Computed values

At the r2SCAN ΔSCF level, an O atom (of a hydroxyl; neighbours Zn at 1.94 Å (which has 4 O), In at 2.15 Å (5 O), In at 2.30 Å (5 O); H at 1.016 Å; 1.02 Å from the defect) at interstitial H (charge +1; as a hydroxyl; nearest metals In at 2.5 Å, Ga at 2.5 Å, Zn at 2.5 Å, In at 2.5 Å and In at 3.0 Å) in amorphous InGaZnO4 (a-InGaZnO4) (remark: a learned potential made the glass; without the cell's charged background, about 0.2 eV higher per unit of positive charge) shows a core-level O 1s binding-energy shift (relative to its element's mean in the defect-free film) of 1.45 eV.